DFT results

B2 AlRu [Pm-3m], Nb substituting for Al, 12.5% Nb by r2SCAN -> lattice parameter along the a axis 3.007 Å, average distance from the dopant site to its 8 nearest neighbors 2.636 Å, change in average atomic volume 2.520 %
PbGeCSi [R3m], N substituting for C, 25% N by PBEsol -> lattice parameter along the a axis 3.841 Å, lattice parameter c 18.68 Å, average nearest-neighbor distance at the doped site 1.778 Å, change in average atomic volume 1.033 %
CaH₂ [Fm-3m, no. 225] by PBEsol -> lattice parameter along the a axis 5.364 Å, ρ 1.811 g cm⁻³, ⟨dNN⟩ 2.323 Å, closest atom–atom distance 2.323 Å [measured: CaH2 (orthorhombic, Pnma): density 1.9 g/cm³ (calculated from unit cell)]
ZrTaC₂ [P4/mmm, no. 123] by PBE -> lattice parameter along the a axis 3.245 Å, lattice parameter c 4.562 Å
ZrGe [Pnma, no. 62] by PBE -> lattice parameter along the a axis 7.098 Å, lattice parameter b 3.938 Å, lattice parameter c 5.419 Å, ρ 7.185 g cm⁻³, ⟨dNN⟩ 2.711 Å, closest atom–atom distance 2.671 Å
CdMg2ZnO4 [Amm2], In substituting for Zn, 1 in 4 by PBEsol -> lattice parameter along the a axis 3.356 Å, lattice parameter b 7.915 Å, lattice parameter c 8.315 Å, average distance from the dopant site to its 4 nearest neighbors 2.107 Å, change in average atomic volume 2.397 %
theta-Al₂O₃ [C2/m, no. 12], aluminum-site gallium (6-fold site), site fraction 1/12 by PBE -> lattice parameter along the a axis 11.98 Å, lattice parameter b 2.956 Å, lattice parameter c 5.686 Å, average distance from the dopant site to its 6 nearest neighbors 2.018 Å, change in average atomic volume 1.297 %
Ge₂SiC [Pmm2, no. 25] by r2SCAN (remark: doubtful: the cell's symmetry or starting geometry may have kept it from a lower structure) -> lattice parameter along the a axis 3.197 Å, lattice parameter b 3.769 Å, lattice parameter c 5.282 Å